DFT results

Ca2CuWO6 (space group P21/c) | r²SCAN+U | mean local plus induced spin moment per Cu atom: 1 μB